DFT results

We ran HSE06 on the (11-20) surface plane of Sn4CuAu2Co (P3m1) (8.2 Å film) (remark: doubtful: it includes the strain energy of another functional's geometry) and found that its surface energy is 0.97 J/m².
When the (110) surface of Sc5Rh4Sn (P4/mmm) (8.9 Å film) is calculated with HSE06 (remark: doubtful: it includes the strain energy of another functional's geometry), the surface energy is 1.59 J/m².